DFT results

At the r2SCAN+rVV10 level, the reaction Ge-Se + H2 → Ge-H + H-Se of one molecule with one Ge-Se bond in amorphous GeSe (at one 2.4 Å bond picked for a low product, with the attacked Ge bonded to 4 Se, and the leaving Se to 2 Ge at an angle of 94° to the bond, in the product) (remark: a learned potential made the glass) shows a distance between the attacked Ge and the leaving Se of 3.80 Å, a distance between the attacked Ge and the attacking H of the molecule of 1.53 Å, a d(H_attacking–H_transferred) of 3.44 Å and a distance d(Se–H) between the leaving and transferred atoms of 1.50 Å. At the r²SCAN level, an O atom (bonded to 2 In and 2 Zn at 1.97 to 2.29 Å) in a-In–Ga–Zn–O with cation ratio In:Ga:Zn = 1:1:2 (melt-quench model no. 8, without defects) (remark: such values missed their lab check; a learned potential made the glass; the sign means little, as η is near 1) shows a C_Q(¹⁷O) of 1.49 MHz and a η (EFG) of 0.99. According to PBE0-D3(BJ)//ωB97X-D3(BJ), an intermediate in the gas-phase oxidative addition of CH4 to CuI to give CuH(CH3)I (on the singlet surface, new bonds made with the old ones still present) (remark: not checked against measurements) has a ΔH(298 K) relative to separated reactants of -56.9 kJ mol⁻¹. According to optB88-vdW//rev-vdW-DF2, Si-terminated Mo3Si(110) with 17.7 H per nm² preadsorbed plus a further adsorbed H atom (supercell area of 1.35 nm²) (remark: the same calculation in rev-vdW-DF2 missed its lab check on clean surfaces; the layer rearranges into a higher form than its reference, and a lower one may exist; an adsorbed state may be short-lived; the search may have missed a lower arrangement of the layer) has a formation energy w.r.t. H2 gas of 0.07 eV and a change in E_ads with respect to the pristine surface (positive = less strongly bound) of 0.09 eV. According to LC-ωPBE-D3(BJ)/SMD//B3LYP-D4, the aqueous cleavage of the Si-Si bond of SiH2(SiH3)-SiH3 (a cluster model of silicon) by HF (1 further explicit water, etchant at 1 mol/L, associative path) (remark: this method missed its lab check) has an overall free-energy barrier ΔG‡ (25 °C, largest climb from the reactants or any earlier minimum) of 162.5 kJ mol⁻¹ and a base-10 logarithm of the per-bond Eyring rate in s⁻¹ at 25 °C and an etchant concentration of 1 mol L⁻¹ of -15.7. At the HSE level, an N vacancy with added 2 H near the interface of SiO2 on the polar faces of Al0.25Ga0.75N (1.3 Å into the Al0.25Ga0.75N from interface 1, the metal face, (0001), of Al0.25Ga0.75N against SiO2) (remark: one site in one model; the passivant doesn't stay bonded at the defect) shows a M_tot (spin) for charge state -1 of 0.00 μ_B. According to r²SCAN, an O atom (bonded to 2 In and 2 Ga; 2.85 Å from the defect) at interstitial H (charge -1; as H on metal; nearest metals Ga at 1.7 Å, Ga at 1.9 Å, In at 3.3 Å, Ga at 3.4 Å and Ga at 3.4 Å) in indium gallium oxide (amorphous, 1 In per 2 Ga) (remark: not checked against measurements; a learned potential made the glass; usually not the lowest form at this charge; without the cell's charged background, about 0.2 eV higher per unit of positive charge; with the core hole its sign may differ) has an initial-state O 1s core-level shift (CLS) from the mean O binding energy in the defect-free film of -0.18 eV and an initial-state ΔBE(O 1s) vs. the same atom without the defect of -0.09 eV. At the transition-state theory with Eckart tunneling on r2SCAN-D4//ωB97X-D3(BJ) level, the gas-phase protolysis Pt(MeCp)(CH3)3 + CH3SH → Pt(CH3S)(MeCp)(CH3)2 + CH4 (remark: the same calculation in ωB97M-V missed its lab check on rates) shows a log₁₀ of the rate coefficient in cm³ molecule⁻¹ s⁻¹ at 100 °C in the high-pressure limit of -29.1, a log₁₀ of the rate coefficient in cm³ molecule⁻¹ s⁻¹ at 200 °C in the high-pressure limit of -26.2, a log₁₀ of the rate coefficient in cm³ molecule⁻¹ s⁻¹ at 300 °C in the high-pressure limit of -24.2 and a log₁₀ of the rate coefficient in cm³ molecule⁻¹ s⁻¹ at 400 °C in the high-pressure limit of -22.7. At the r²SCAN level, the 11 O atoms (those within 4 Å of the defect) at interstitial H (charge -1; as H on metal; nearest metals Ga at 1.7 Å, In at 1.9 Å, Ga at 2.8 Å, Ga at 3.0 Å and Ga at 3.0 Å) in a-In–Ga–Zn–O with cation ratio In:Ga:Zn = 2:3:1 (remark: not checked against measurements; a learned potential made the glass; usually not the lowest form at this charge; without the cell's charged background, about 0.2 eV higher per unit of positive charge) shows a mean O 1s binding energy shift in the initial-state approximation, relative to the same atoms without the defect of -0.02 eV. At the r2SCAN on r2SCAN+rVV10 geometries level, a surface Ti atom (bonded to 5 O, and to N of the adsorbate; 1.6 Å below the adsorbate-free surface's top heavy atom) beside intact adsorbed benzotriazole on hydroxyl-covered anatase TiO2(001) with a terminal OH density of 4.7 × 10¹⁴ cm⁻² (θ = 0.78 nm⁻²) (remark: the real surface's full reconstruction is left out) shows a Ti Bader charge (ground state) of 2.32 e and a q_Bader(Ti) with the core hole (hole charge included) of 2.11 e. At the RPBE on rescaled r2SCAN geometries level, the bound vacancy–fluorine pair in V in Im-3m (remark: not checked against measurements; run without spin, though r2SCAN would give the crystal moments) shows a common logarithm of the vacancy content per matrix atom that puts half of the F in F–vacancy complexes at 100 °C of -19.3, a common logarithm of the vacancy content per matrix atom that puts half of the F in F–vacancy complexes at 400 °C of -10.9 and a common logarithm of the vacancy content per matrix atom that puts half of the F in F–vacancy complexes at 800 °C of -7.0. According to r²SCAN, amorphous CaMgSi2O6 with one added Mo atom (charge: +3, configurational average over supercells) (remark: not checked against measurements; a learned potential made the glass; a lower path may be missing) has a barrier to diffuse 10 Å from its lowest-energy site of 4.28 eV. At the PBE0-D3(BJ)/SMD//B3LYP-D4 with 12 explicit outer waters level, the binding of the C5H7O2⁻ anion to [VO(H2O)5]²⁺ yielding [VO(C5H7O2)(H2O)3]⁺ + 2 H2O in water (ligand, in any protonation state: acetylacetonate) (remark: the same calculation in ωB97M-V/SMD missed its lab check; the method's mean absolute error on like measurements is 3.3 log units; a structure keeps a stray imaginary mode) shows a base-10 logarithm of the binding constant K at 25 °C of 15.2. According to GGA-PBEsol, the band of the bend of OH bonded to Hf (the lower in wavenumber of 2 such; one mode per cell) at the reacting site after the step O-Hf(NEtMe)(OH)2* + H2O → O-Hf(OH)3* + HNEtMe (earlier: Hf(NEtMe)4 binds at O-H and loses NEtMe as HNEtMe, then H2O replaces the grafted group's NEtMe with OH, releasing HNEtMe (twice)) on OH-terminated α-cristobalite SiO2(101) with 4.9 single Si-OH groups per nm² (1.6 nm² surface cell) (remark: such values missed their lab check in r2SCAN+rVV10; the product may have lower forms; less sure, as it couples to atoms that were held) has a harmonic frequency of 644 1/cm. According to r2SCAN+rVV10, the reaction Zr-O + NH3 → Zr-NH2 + H-O of one molecule with one Zr-O bond in Zr2Al2O7 (amorphous) (at one 2.03 Å bond picked for a low transition state and for a low product, with the attacked Zr bonded to 7 O, and the leaving O to 1 Al and 2 Zr at angles of 104° and 129° to the bond, in the product) (remark: a learned potential made the glass; other bonds change too; the attacked bond doesn't fully break) has a distance between the attacked Zr and the leaving O of 2.18 Å, a Zr–N distance (attacked atom to the molecule's N) of 2.51 Å, a N–H distance (N from the molecule, H the transferred atom) of 2.13 Å and a distance d(O–H) between the leaving and transferred atoms of 1.02 Å. According to transition-state theory with Eckart tunneling on PBE0-D3(BJ)//ωB97X-D3(BJ), the formation of Ru(CH2CHCH2)2(SiH2Cl)Cl from Ru(CH2CHCH2)2 and SiH2Cl2 by gas-phase oxidative addition (remark: the same calculation in ωB97M-V missed its lab check on rates; overstated, as the saddle lies below the reactants; may be far slower at low pressure) has a log₁₀ of the rate coefficient in cm³ molecule⁻¹ s⁻¹ at 100 °C in the high-pressure limit of -9.6, a log₁₀ of the rate coefficient in cm³ molecule⁻¹ s⁻¹ at 200 °C in the high-pressure limit of -10.4, a log₁₀ of the rate coefficient in cm³ molecule⁻¹ s⁻¹ at 300 °C in the high-pressure limit of -11.3 and a log₁₀ of the rate coefficient in cm³ molecule⁻¹ s⁻¹ at 400 °C in the high-pressure limit of -11.9. According to HSE, interstitial H in amorphous In-Hf-Zn-O with an In:Hf:Zn atomic ratio of 3:1:2 (averaged over sites) (remark: a learned potential made the glass; not checked against measurements; some of its traps are shallow in r2SCAN, and may ionise in a larger cell) has an energy of a hydroxyl group with two neighbouring trapped electrons, referenced to the hydride (net charge -1) of -0.34 eV. According to r2SCAN with HSE06 band edges, iron replacing aluminum (Fe(Al)) in GaAl3P4 in P-43m (ordered phase of the alloy) (remark: this method missed its lab check) has a max. stable charge state q of 0.00 e and a minimum stable charge q_min of -1 e. At the r2SCAN on HSE06 geometries level, iridium replacing germanium (Ir(Ge)) in rutile GeO2 (charge +1, spin 1, about D2h symmetry, nucleus: Ir with 6 O at 1.92 to 1.93 Å, part of the defect and with the most spin) (remark: transition-metal guests' couplings missed their lab check; the orbital term is left out, and may be large; the isotropic part lacks core polarization; in a test radical the isotropic part was over 25% off the all-electron value) shows an anisotropic ¹⁹³Ir hyperfine constant b (A∥ = a + 2b) of 9.12 MHz. At the r²SCAN level, InP (F-43m) with N on 1.56% of the P sites (3.1×10²⁰ cm⁻³) (periodic array of neutral dopants, at the undoped r2SCAN+rVV10 lattice, no spin-orbit coupling) (remark: not checked against measurements) shows a free carriers per dopant in the host bands of 0.00. According to HSE06 on r2SCAN geometries, an O atom (bonded to 4 In at 2.10 to 2.62 Å) in a-In–Ga–Zn–O with cation ratio In:Ga:Zn = 4:1:1 (melt-quench model no. 6, without defects) (remark: such values missed their lab check; a learned potential made the glass) has a C_Q(¹⁷O) of 1.92 MHz. At the r2SCAN+rVV10 level, the band of the Ga-O stretch of OH bonded to Ga (the lower in wavenumber of 2 such; one mode per cell) at the reacting site before the step O-H* + O-AlMe2* → (O)2AlMe* + CH4 (earlier: AlMe3 monomer binds at O-H and loses Me as CH4) on a-InGaZnO4 with 6.9 surface OH sites per nm² (1.2 nm² surface cell) (remark: such values missed their lab check in r2SCAN+rVV10; one small patch, and a learned potential made the glass; noisy force constants) shows a harmonic frequency of 620 1/cm. According to HSE, the complex formed by yttrium replacing aluminum and a nitrogen self-interstitial (Y(Al)–N(i)) in AlN (charge +1, spin 1, about C1 symmetry, nucleus: Al with 4 N at 1.81 to 1.86 Å, 1.81 Å from the atom with the most spin) (remark: the isotropic part lacks core polarization) has a principal ²⁷Al hyperfine coupling of smallest magnitude of 5.45 MHz, an intermediate-magnitude principal value of the ²⁷Al hyperfine tensor of 5.54 MHz and a largest-magnitude principal component of A(²⁷Al) of 17.5 MHz. According to PBE0-D3(BJ)//ωB97X-D3(BJ), gaseous SeH(NEt2) (name: (diethylamido)hydridoselenium) (remark: not checked against measurements) has a vertical IE of 8.62 eV, an electron affinity (adiabatic, anion in loosely held pieces) of 0.62 eV and a VDE of the anionic complex of weakly interacting fragments of 2.53 eV.